Simulation summary

Os₂TiAl (P4/mmm), (112) facet by r2SCAN meta-GGA => workfunction 4.54 eV